First-principles data

When a Ga atom (bonded to 4 O; 3.76 Å from the defect) at interstitial H (charge -1; as H on metal; nearest metals Ga at 1.8 Å, In at 1.9 Å, Ga at 3.1 Å, Ga at 3.3 Å and Ga at 3.3 Å) in a-InGaZnO (In:Ga:Zn = 1:3:2) is calculated with LAK on r2SCAN geometries (remark: such values missed their lab check; a learned potential made the glass; usually not the lowest form at this charge; includes a lasting rearrangement of the glass), the ⁷¹Ga quadrupolar coupling constant C_Q is -16.5 MHz. We ran r²SCAN on a Ga atom (bonded to 4 O; 3.88 Å from the defect) at an O vacancy (charge 0; the missing O was bonded to 4 In; nearest metals In at 2.0 Å, In at 2.1 Å, In at 2.2 Å, In at 2.6 Å and Ga at 3.5 Å) in a-InGaZnO (In:Ga:Zn = 3:1:2) (remark: such values missed their lab check; a learned potential made the glass; includes a lasting rearrangement of the glass) and found that its ⁷¹Ga quadrupolar coupling constant C_Q is 12.1 MHz and its EFG tensor asymmetry is 0.33. We ran r²SCAN on a Ga atom (bonded to 5 O; 2.55 Å from the defect) at interstitial H (charge +1; as a hydroxyl; nearest metals Zn at 2.5 Å, Ga at 2.5 Å, Ga at 2.6 Å, Zn at 2.6 Å and Ga at 2.7 Å) in a-InGaZnO (In:Ga:Zn = 1:4:1) (remark: such values missed their lab check; a learned potential made the glass) and found that its ⁷¹Ga quadrupolar coupling constant C_Q is -14.6 MHz and its EFG tensor asymmetry is 0.61. We ran HSE06 on r2SCAN geometries on a Ga atom (with a share of the trapped electrons; neighbours O at 1.88, 1.98 and 2.03 Å; nearest metal Ga at 2.43 Å; 1.42 Å from the defect) at an O vacancy (charge 0; the missing O was bonded to 2 Ga and 1 Zn; nearest metals Ga at 1.4 Å, Ga at 1.7 Å, Zn at 2.3 Å, Ga at 3.1 Å and Ga at 3.1 Å) in Ga-Zn-O in the amorphous phase (Ga:Zn at. ratio 2:1) (remark: such values missed their lab check; a learned potential made the glass) and found that its ⁷¹Ga quadrupolar coupling constant C_Q is -33.8 MHz and its EFG tensor asymmetry is 0.61. When a Ga atom (bonded to 5 O at 1.87 to 2.04 Å) in Ga-Zn-O in the amorphous phase (Ga:Zn at. ratio 5:1) (defect-free, melt-quenched sample 3) is calculated with HSE06 on r2SCAN geometries (remark: such values missed their lab check; a learned potential made the glass), the ⁷¹Ga quadrupolar coupling constant C_Q is 6.4 MHz. We ran r²SCAN on a Ga atom (bonded to 6 O at 1.93 to 2.16 Å) in In-Ga-O in the amorphous phase (In:Ga at. ratio 3:1) (defect-free, melt-quenched sample 8) (remark: such values missed their lab check; a learned potential made the glass) and found that its ⁷¹Ga quadrupolar coupling constant C_Q is 20.0 MHz and its EFG tensor asymmetry is 0.23. When a Ga atom (bonded to 5 O; 3.82 Å from the defect) at an O vacancy holding two H (charge 0; as two H on metals; the missing O was bonded to 1 In and 2 Ga; nearest metals Ga at 2.0 Å, Ga at 2.2 Å, In at 2.7 Å, In at 3.4 Å and In at 3.6 Å) in a-InGaZnO (In:Ga:Zn = 3:1:1) is calculated with r²SCAN (remark: such values missed their lab check; a learned potential made the glass; the sign means little, as η is near 1), the ⁷¹Ga quadrupolar coupling constant C_Q is 17.6 MHz and the EFG tensor asymmetry is 0.91. We ran r²SCAN on a Ga atom (bonded to 4 O; 3.68 Å from the defect) at an O vacancy holding two H (charge 0; as two H on metals; the missing O was bonded to 1 In and 3 Zn; nearest metals Zn at 1.8 Å, In at 1.9 Å, Zn at 2.0 Å, Zn at 3.2 Å and Zn at 3.2 Å) in amorphous InGaZnO4 of low density (4.75 g/cm³) (remark: such values missed their lab check; a learned potential made the glass; includes a lasting rearrangement of the glass) and found that its ⁷¹Ga quadrupolar coupling constant C_Q is 25.9 MHz and its EFG tensor asymmetry is 0.19. When a Ga atom (bonded to 4 O; 2.65 Å from the defect) at interstitial H (charge -1; as a hydroxyl; nearest metals Ga at 2.3 Å, Ga at 2.7 Å, Ga at 2.7 Å, Ga at 2.7 Å and In at 2.8 Å) in In-Ga-O in the amorphous phase (In:Ga at. ratio 1:5) is calculated with HSE06 on r2SCAN geometries (remark: such values missed their lab check; a learned potential made the glass; metals trap two of the electrons, and in HSE06 such forms are almost never as stable as charge +1; includes a lasting rearrangement of the glass; the sign means little, as η is near 1), the ⁷¹Ga quadrupolar coupling constant C_Q is -10.8 MHz. We ran HSE06 on r2SCAN geometries on a Ga atom (with a share of the trapped electrons; neighbours O at 1.87, 1.89 and 1.91 Å; nearest metal In at 2.62 Å; 1.72 Å from the defect) at an O vacancy holding one H (charge -1; as H on metal; the missing O was bonded to 1 In and 2 Ga; nearest metals Ga at 1.7 Å, In at 1.8 Å, Ga at 2.1 Å, Ga at 3.0 Å and Ga at 3.5 Å) in amorphous In-Ga-Zn oxide (In:Ga:Zn = 2:3:1) (remark: such values missed their lab check; a learned potential made the glass; the structure isn't a minimum in HSE06; metals trap two of the electrons, and in HSE06 such forms are almost never as stable as charge +1; includes a lasting rearrangement of the glass) and found that its ⁷¹Ga quadrupolar coupling constant C_Q is -14.1 MHz and its EFG tensor asymmetry is 0.17. When a Ga atom (bonded to 5 O; 3.43 Å from the defect) at interstitial H (charge -1; as a hydroxyl; nearest metals Ga at 2.4 Å, In at 2.5 Å, In at 2.6 Å, Ga at 3.1 Å and In at 3.2 Å) in In-Ga-O in the amorphous phase (In:Ga at. ratio 1:1) is calculated with r²SCAN (remark: such values missed their lab check; a learned potential made the glass; metals trap two of the electrons, and in HSE06 such forms are almost never as stable as charge +1; includes a lasting rearrangement of the glass), the ⁷¹Ga quadrupolar coupling constant C_Q is 7.6 MHz and the EFG tensor asymmetry is 0.88. We ran LAK on r2SCAN geometries on a Ga atom (neighbours O at 1.92, 1.95, 1.99 and 2.00 Å; H at 1.63 Å; nearest metal In at 3.23 Å; 1.63 Å from the defect) at interstitial H (charge -1; as H on metal; nearest metals Ga at 1.6 Å, In at 2.9 Å, In at 3.1 Å, Zn at 3.2 Å and In at 3.3 Å) in amorphous In-Ga-Zn oxide (In:Ga:Zn = 10:1:1) (remark: such values missed their lab check; a learned potential made the glass; the structure isn't a minimum in HSE06; usually not the lowest form at this charge) and found that its ⁷¹Ga quadrupolar coupling constant C_Q is -20.9 MHz and its EFG tensor asymmetry is 0.45.